| crystal | symmetry | system | method | remark | result |
|---|---|---|---|---|---|
| Al3Ca3Ge2Zn(10-10) slab | P-62m | 6.0 Å thick film | r2SCAN+SOC | - | density of states N(E) averaged over approximately EF ± 0.2 eV 0.824 states/eV per atom |
| Rh2CoAl | P3m1 | (11-20) surface, 6.7 Å film | HSE | - | density of states N(E) averaged over approximately EF ± 0.2 eV 0.395 states/eV per atom; degree of spin polarisation around EF 1.28 %; maximum atom-resolved spin moment 2.181 μB |
| Co2CuZr2 | P4/mbm | - | vdW-DF2 | - | density of states N(E) averaged over approximately EF ± 0.2 eV 0.993 states/eV per atom |
| Co2Hf3NiSi3 | P3m1 | - | r2SCAN+rVV10 | - | density of states N(E) averaged over approximately EF ± 0.2 eV 0.253 states/eV per atom |
| ReS3SeW | Cm | sheet, 1L nanosheet | HSE06+D3(BJ) | - | density of states N(E) averaged over approximately EF ± 0.2 eV 0.396 states/eV per atom |
| InS6Ti3 | R-3 | - | r2SCAN+D3(BJ)-ATM | - | density of states N(E) averaged over approximately EF ± 0.2 eV 0.416 states/eV per atom |
| AuPd2Si4 | R-3m | - | GGA-PBEsol | - | density of states N(E) averaged over approximately EF ± 0.2 eV 0.287 states/eV per atom |
| CoLaP2Pd | - | (110) film, film thickness ca. 8 Å, Miller indices {100} in the underlying tetragonal lattice, Ru substitution at the outermost Co positions | LDA (VWN) | - | density of states N(E) averaged over approximately EF ± 0.2 eV 0.690 states/eV per atom |
| Hf5Te4(110) slab | I4/m | 22.5 Å thick film | HSE | - | density of states N(E) averaged over approximately EF ± 0.2 eV 0.411 states/eV per atom |
| AuBa2Cu | - | (11-20) film, slab thickness of about 9 Å | DFT-LDA | - | density of states N(E) averaged over approximately EF ± 0.2 eV 0.702 states/eV per atom |
| Ag2Au3In3(10-11) slab | P6_3/mcm | 11.0 Å thick film | HSE | - | density of states N(E) averaged over approximately EF ± 0.2 eV 0.282 states/eV per atom |
| Al5Co4Pd(101) slab | P4/mmm | 8.3 Å thick film | r2SCAN+rVV10 | - | density of states N(E) averaged over approximately EF ± 0.2 eV 0.358 states/eV per atom; degree of spin polarisation around EF 20.65 %; maximum atom-resolved spin moment 1.771 μB |
| Ag2Cu3Pt(11-20) slab | R3m | 5.4 Å thick film | GGA-PBEsol | doubtful | density of states N(E) averaged over approximately EF ± 0.2 eV 0.396 states/eV per atom |
| Al2NiSr(11-20) slab | R3m | 4.2 Å thick film | GGA-PBEsol | doubtful | density of states N(E) averaged over approximately EF ± 0.2 eV 0.938 states/eV per atom |
| C40 niobium disilicide(11-20) slab | - | 4.0 Å thick film | DFT-LDA | - | density of states N(E) averaged over approximately EF ± 0.2 eV 0.629 states/eV per atom |
| BaGe2Mg2(100) slab | I4/mmm | 4.6 Å thick film | rVV10 | - | density of states N(E) averaged over approximately EF ± 0.2 eV 0.383 states/eV per atom |
| CHf4N5Zr2(010) slab | C2/m | 4.8 Å thick film | r²SCAN | - | density of states N(E) averaged over approximately EF ± 0.2 eV 0.514 states/eV per atom |
| AgPdZr | P6_3/mmc | - | rev-vdW-DF2 | - | density of states N(E) averaged over approximately EF ± 0.2 eV 0.688 states/eV per atom |
| Al4AuSc5(110) slab | P4/mmm | 4.8 Å thick film | GGA-PBEsol | - | density of states N(E) averaged over approximately EF ± 0.2 eV 0.910 states/eV per atom |
| Ni4Pt3 | Immm | - | OFR2 | - | density of states N(E) averaged over approximately EF ± 0.2 eV 1.257 states/eV per atom; degree of spin polarisation around EF -63.45 %; maximum atom-resolved spin moment 0.776 μB |
| ordered Ta1.5Nb0.5Mn(101) slab | P4/mmm | 11.7 Å thick film | r²SCAN | - | density of states N(E) averaged over approximately EF ± 0.2 eV 0.816 states/eV per atom |
| AlAu(0001) slab | P6_3/mcm | 4.8 Å thick film | vdW-DF2 | doubtful | density of states N(E) averaged over approximately EF ± 0.2 eV 0.385 states/eV per atom |
| HLiPd(110) slab | P4/mmm | 15.6 Å thick film | r2SCAN+SOC | - | density of states N(E) averaged over approximately EF ± 0.2 eV 0.142 states/eV per atom |
| Au2PdSn4(110) slab | C2/m | 11.7 Å thick film | HSE | - | density of states N(E) averaged over approximately EF ± 0.2 eV 0.328 states/eV per atom |
| IrMnP2Sr(100) slab | I-4m2 | 3.9 Å thick film | GGA-PBEsol | - | density of states N(E) averaged over approximately EF ± 0.2 eV 0.725 states/eV per atom; degree of spin polarisation around EF -10.36 %; maximum atom-resolved spin moment 3.202 μB |
| AlLa2Pd6 | R-3m | - | HLE17 | - | density of states N(E) averaged over approximately EF ± 0.2 eV 0.760 states/eV per atom |
| Ga2InNi2 | - | (10-10) film, thickness ≈ 11 Å, indices referred to the ordered cell, Zn substituted for the outermost Ga | GGA-PBEsol | - | density of states N(E) averaged over approximately EF ± 0.2 eV 0.485 states/eV per atom |
| TiCoGa2 | Cmcm | (001) surface, 6.2 Å film | TM | - | density of states N(E) averaged over approximately EF ± 0.2 eV 0.721 states/eV per atom |
| CaMgSb(100) slab | I4/mmm | 8.8 Å thick film | MS-PBEl | - | density of states N(E) averaged over approximately EF ± 0.2 eV 0.316 states/eV per atom |
| Co4Fe5Ni(101) slab | P4/m | 10.3 Å thick film | HSE | - | density of states N(E) averaged over approximately EF ± 0.2 eV 0.162 states/eV per atom; degree of spin polarisation around EF 46.95 %; maximum atom-resolved spin moment 3.429 μB |
| Al2CoNi2 | R-3m | - | r2SCAN+rVV10 | - | density of states N(E) averaged over approximately EF ± 0.2 eV 0.566 states/eV per atom; degree of spin polarisation around EF 3.64 %; maximum atom-resolved spin moment 1.382 μB |
| Bi2PtSr6(10-10) slab | P-62m | 15.2 Å thick film | GGA-PBEsol | - | density of states N(E) averaged over approximately EF ± 0.2 eV 0.685 states/eV per atom |